When gaseous WCp(CO)2 (name: dicarbonyl(cyclopentadienyl)tungsten) is calculated with binary-encounter-Bethe (BEB) theory on Hartree-Fock orbitals with an ωB97M-V threshold (remark: not checked against measurements; Hartree-Fock's electronic state may differ from DFT's; a ground state's spin is unsure), the electron-impact TICS at 50 eV is 19.1 Å², the electron-impact TICS at 70 eV is 20.5 Å², the electron-impact TICS at 100 eV is 20.2 Å², the electron-impact TICS at 200 eV is 16.4 Å², the electron-impact TICS at 500 eV is 9.81 Å² and the electron-impact TICS at 1000 eV is 6.00 Å².

We ran DFT-r2SCAN on indium interstitial in amorphous Si4O5N2 (charge state +1, averaged over the lowest-energy site in each cell) (remark: this method missed its lab check; a learned potential made the glass) and found that its distance from In to its nearest neighbor is 2.51 angstrom.

When the gas-phase reaction Rh(CH2CHCHCH2)Cp → Rh(CH2CHCHCH)Cp + H is calculated with a collision-limit estimate on ωB97M-V//PBE0-D3(BJ) with Lindemann falloff (remark: not checked against measurements), the decadic logarithm of the maximum rate coefficient in s⁻¹ at 300 °C in 100 Pa of N2 is -18.8.

We ran PBE0-D3(BJ) on the gas-phase reaction ZnH(NiPr2) → ZnH2 + iPrN=CMe2 (remark: not checked against measurements) and found that its single-step barrier height in enthalpy at 298 K is 156.7 kJ/mol and its single-step entropy of activation, ΔS‡, at 298 K and 1 bar is -5 J/(mol K).

When the dissociation of adsorbed CH3CH2CH3 into adsorbed CH3CH2CH2 and H on Rh(111) is calculated with harmonic transition-state theory on optB88-vdW//rev-vdW-DF2 (remark: the same calculation in rev-vdW-DF2 missed its lab check on barriers), the log10(k1/s⁻¹), forward step, T = 200 °C is 6.0, the log10(k1/s⁻¹), forward step, T = 300 °C is 7.1, the log10(k1/s⁻¹), forward step, T = 400 °C is 7.9, the base-10 logarithm of the per-site reverse rate constant in s⁻¹ at 300 °C and unit coverages is 9.0 and the log10 of the reaction probability per gas-surface collision at 300 °C is -3.8.

We ran DFT-HSE06 on a nearest-neighbor H_i–Vac_B pair in h-BN (at the measured lattice, charge -1, spin 1/2, about C2v symmetry, nucleus: N with 1 H at 1.02 Å and 2 B at 1.40 Å, 2.7 Å from the atom with the most spin) and found that its a_iso(¹⁴N) is -6.43 MHz, its ¹⁴N anisotropic hyperfine constant b (A∥ = a + 2b) is 0.30 MHz, its ¹⁴N nuclear quadrupole coupling constant is -0.18 MHz, its EFG asymmetry parameter η is 0.29, its N↑ − N↓ in the atom's Voronoi cell is -0.005 electrons and its local s-channel spin population (PAW-sphere projection) is -0.002 electrons.

We ran r2SCAN molecular dynamics on the recoil ejection of Si(NH2) from the surface of Si(100)-(2×1), with one NH2 and one H on each dimer, and every NH2 on the same side of the row (8.5 eV of recoil energy imparted along the outward normal to the entire Si(NH2) moiety, attached via 3 Si–Si bonds with its Si lying 2.25 Å beneath the topmost atom, 1.18 nm² simulation cell, 0 K, single run) and found that its perpendicular kinetic energy E⊥ of Si(NH2) at 107.12 fs is 0.71 eV and its perpendicular kinetic energy E⊥ of Si(NH2) at 137.97 fs is 0.47 eV.

When the dissociation of adsorbed SiH(CH3)3 into adsorbed Si(CH3)3 and H on Co(0001) is calculated with harmonic transition-state theory on RPBE//rev-vdW-DF2 (remark: the path may rise further; it probably has a faster way to split; only an estimate, as no saddle converged; the reactant is unbound in this method, so this means little), the log10(k1/s⁻¹), forward step, T = 200 °C is 4.6, the log10(k1/s⁻¹), forward step, T = 300 °C is 5.8 and the log10(k1/s⁻¹), forward step, T = 400 °C is 6.7.